Calculated properties

PBEsol predicts that InGa2PAs2 (Imm2, no. 44) (-3% (001) biaxial strain) has a distance from gallium to the furthest atom in its first coordination sphere of 2.436 Å and a lattice strain perpendicular to the (001) planes of 2.819 %.

PBE gives InGa2P3 (Cmc2_1, no. 36) (under uniaxial strain of +1% in the [100] direction) a distance from gallium to the furthest atom in its first coordination sphere of 2.420 Å and an average transverse strain of -0.210 %.

PBEsol gives monoclinic InGaO3 (C2/m, no. 12) (under uniaxial strain of -1.5% in the [010] direction) a distance from gallium to the furthest atom in its first coordination sphere of 1.874 Å and an average transverse strain of 0.486 %.

PBEsol gives ZnGaAlO4 (Imma, no. 74) (+1% (001) biaxial strain) a distance from gallium to the furthest atom in its first coordination sphere of 1.993 Å and a lattice strain perpendicular to the (001) planes of -1.118 %.

PBEsol gives ordered Sc0.6Ga0.4N (C2/m, no. 12) (-0.75% (001) biaxial strain) a distance from gallium to the furthest atom in its first coordination sphere of 2.235 Å and a lattice strain perpendicular to the (001) planes of 0.571 %.

PBE predicts that LiGaAsCl (I2_12_12_1, no. 24) (-1% (010) biaxial strain) (remark: doubtful) has a distance from gallium to the furthest atom in its first coordination sphere of 2.649 Å.

PBE gives CuGaW2O8 (P2, no. 3) (+1% (010) biaxial strain) a distance from gallium to the furthest atom in its first coordination sphere of 2.071 Å and a lattice strain perpendicular to the (010) planes of -0.983 %.

PBEsol gives Mn6GaAl (Cmmm) (+1.6% biaxial strain in the (001) plane) a distance from gallium to the furthest atom in its first coordination sphere of 2.678 Å and a lattice strain perpendicular to the (001) planes of -0.850 %.